Computed values

r²SCAN predicts that tetragonal P42/nmc ZrO2 with Y substituting 6.25% of the cation sites and Cl substituting 3.12% of the anion sites (zero pressure, one Zr30Y2O62Cl2 SQS) (remark: not checked against measurements) has a shortest edge of the pseudocubic cell of 5.154 Å, a middle edge of the pseudocubic cell of 5.170 Å and a longest edge of the pseudocubic cell of 5.312 Å.
HSE predicts that Ba-doped monoclinic Hf0.75Zr0.25O2 (P21/c) with Ba on 6.25% of cation sites and charge-compensating vacancies on 3.12% of O sites (zero pressure, one Hf23Zr7Ba2O62 SQS) (remark: not checked against measurements) has a shortest edge of the pseudocubic cell of 5.127 Å, a middle edge of the pseudocubic cell of 5.246 Å and a longest edge of the pseudocubic cell of 5.322 Å.
DFT-LDA gives Gd-substituted polar orthorhombic HfO2 with Gd on 6.25% of cation sites and 1.56% of the O sites vacant to compensate it (coherent with the (001) plane of the polar phase at -2% biaxial strain, in its own most stable orientation, one SQS supercell (Hf30Gd2O63)) (remark: not checked against measurements) a shortest edge of the pseudocubic cell of 4.896 Å, a middle edge of the pseudocubic cell of 5.095 Å and a longest edge of the pseudocubic cell of 5.221 Å.
r²SCAN gives antipolar Pbca HfO2 co-doped with 6.25% Y and 6.25% Gd on the cation sublattice and charge-compensated by 3.12% vacancies on the O sublattice (zero pressure, one Hf28Y2Gd2O62 SQS) (remark: not checked against measurements) a shortest edge of the pseudocubic cell of 5.070 Å, a middle edge of the pseudocubic cell of 5.127 Å and a longest edge of the pseudocubic cell of 5.234 Å.
r2SCAN+rVV10 gives Si-substituted Hf0.25Zr0.75O2 with the tetragonal P42/nmc structure and an Si cation fraction of 6.25% (zero pressure, one Zr23Hf7Si2O64 SQS) (remark: not checked against measurements) a shortest edge of the pseudocubic cell of 5.052 Å, a middle edge of the pseudocubic cell of 5.064 Å and a longest edge of the pseudocubic cell of 5.207 Å.
r²SCAN gives P21/c monoclinic Hf0.5Zr0.5O2 with cation-site Al (6.25%) and anion-site F (3.12%) (zero pressure, one Hf15Zr15Al2O62F2 SQS) (remark: not checked against measurements) a shortest edge of the pseudocubic cell of 5.124 Å, a middle edge of the pseudocubic cell of 5.154 Å and a longest edge of the pseudocubic cell of 5.334 Å.
r2SCAN+rVV10 predicts that the antipolar Pbca phase of Hf0.5Zr0.5O2 with Sr substituted on 3.12% of the cation sites and 1.56% of the O sites vacant for charge compensation (coherent with the (001) plane of the polar phase at +2% biaxial strain, in its own most stable orientation, one SQS supercell (Zr16Hf15SrO63)) (remark: not checked against measurements) has a shortest edge of the pseudocubic cell of 4.951 Å, a middle edge of the pseudocubic cell of 5.147 Å and a longest edge of the pseudocubic cell of 5.367 Å.
GGA-PBEsol predicts that aluminum- and tantalum-codoped HfO2, space group Pbcn (No. 60), cation-site fractions 6.25% Al and 6.25% Ta (coherent with the (001) plane of the polar phase at -2% biaxial strain, in its own most stable orientation, one SQS supercell (Hf28Al2Ta2O64)) (remark: not checked against measurements) has a shortest edge of the pseudocubic cell of 4.881 Å, a middle edge of the pseudocubic cell of 5.125 Å and a longest edge of the pseudocubic cell of 5.677 Å.
r2SCAN+rVV10 predicts that La/Nb co-substituted Pca2₁ HfO2 (La on 6.25% of cation sites, Nb on 6.25% of cation sites) (coherent with the (001) plane of the polar phase at +2% biaxial strain, in its own most stable orientation, one SQS supercell (Hf28La2Nb2O64)) (remark: not checked against measurements) has a shortest edge of the pseudocubic cell of 5.000 Å, a middle edge of the pseudocubic cell of 5.160 Å and a longest edge of the pseudocubic cell of 5.362 Å.
DFT-LDA gives (Mg, Ta):ZrO2, antipolar orthorhombic Pbca, Mg/(all cations) = 6.25%, Ta/(all cations) = 12.5% (zero pressure, one Zr26Ta4Mg2O64 SQS) (remark: not checked against measurements) a shortest edge of the pseudocubic cell of 4.959 Å, a middle edge of the pseudocubic cell of 5.009 Å and a longest edge of the pseudocubic cell of 5.183 Å.
r2SCAN+rVV10 predicts that the antipolar Pbca phase of Hf0.5Zr0.5O2 with La substituted on 12.5% of the cation sites and 3.12% of the O sites vacant for charge compensation (coherent with the (111) plane of the polar phase at 0% biaxial strain, in its own most stable orientation, one SQS supercell (Hf14Zr14La4O62)) (remark: not checked against measurements) has a shortest edge of the pseudocubic cell of 5.080 Å, a middle edge of the pseudocubic cell of 5.170 Å and a longest edge of the pseudocubic cell of 5.289 Å.
GGA-PBEsol predicts that Ca-substituted polar orthorhombic HfO2 with Ca on 6.25% of cation sites and 3.12% of the O sites vacant to compensate it (coherent with the (111) plane of the polar phase at 0% biaxial strain, in its own most stable orientation, one SQS supercell (Hf30Ca2O62)) (remark: not checked against measurements) has a shortest edge of the pseudocubic cell of 5.023 Å, a middle edge of the pseudocubic cell of 5.087 Å and a longest edge of the pseudocubic cell of 5.234 Å.
HSE predicts that tetragonal P42/nmc Hf0.5Zr0.5O2 with Ta substituting 12.5% of the cation sites and N substituting 6.25% of the anion sites (zero pressure, one Hf14Zr14Ta4O60N4 SQS) (remark: not checked against measurements; the tetragonal cell is distorted, and is tetragonal only on average) has a shortest edge of the pseudocubic cell of 5.065 Å, a middle edge of the pseudocubic cell of 5.069 Å and a longest edge of the pseudocubic cell of 5.221 Å.
GGA-PBEsol predicts that the antipolar Pbca phase of ZrO2 with Pr substituted on 12.5% of the cation sites and 3.12% of the O sites vacant for charge compensation (zero pressure, one Zr28Pr4O62 SQS) (remark: not checked against measurements) has a shortest edge of the pseudocubic cell of 5.115 Å, a middle edge of the pseudocubic cell of 5.163 Å and a longest edge of the pseudocubic cell of 5.238 Å.
HSE predicts that tetragonal (P42/nmc) HfO2 with Y on 3.12% of the cation sites and V on 3.12% of the cation sites (stress-free, one quasi-random Hf30YVO64 cell) (remark: not checked against measurements; the tetragonal cell is distorted, and is tetragonal only on average) has a shortest edge of the pseudocubic cell of 5.072 Å, a middle edge of the pseudocubic cell of 5.088 Å and a longest edge of the pseudocubic cell of 5.218 Å.
r2SCAN+rVV10 predicts that HfO2 with the monoclinic P21/c structure, N incorporated on 3.12% of anion sites, O-site vacancies (1.56%) providing charge compensation (epitaxially constrained to the polar phase's -2% biaxially strained (001) plane, in its own most stable orientation, Hf32O61N2 cell) (remark: not checked against measurements) has a shortest edge of the pseudocubic cell of 4.919 Å, a middle edge of the pseudocubic cell of 5.123 Å and a longest edge of the pseudocubic cell of 5.349 Å.
r2SCAN+rVV10 gives polar orthorhombic (Pca21) ZrO2 with Ce on 6.25% of the cation sites (coherent with the (111) plane of the polar phase at +1% biaxial strain, in its own most stable orientation, one SQS supercell (Zr30Ce2O64)) (remark: not checked against measurements) a shortest edge of the pseudocubic cell of 5.111 Å, a middle edge of the pseudocubic cell of 5.129 Å and a longest edge of the pseudocubic cell of 5.310 Å.
GGA-PBEsol gives Mg-substituted polar orthorhombic ZrO2 with Mg on 6.25% of cation sites and 3.12% of the O sites vacant to compensate it (coherent with the (001) plane of the polar phase at +2% biaxial strain, in its own most stable orientation, one SQS supercell (Zr30Mg2O62)) (remark: not checked against measurements) a shortest edge of the pseudocubic cell of 4.998 Å, a middle edge of the pseudocubic cell of 5.157 Å and a longest edge of the pseudocubic cell of 5.332 Å.